Compound, Symmetry, System, Method, Result
NbRuN₂, P4/mmm, at 12 GPa, GGA-PBE, change in cell volume -3.555 %
Ag₅PS₄Cl₂, Amm2, -, GGA-PBE, formation enthalpy -0.3 eV/atom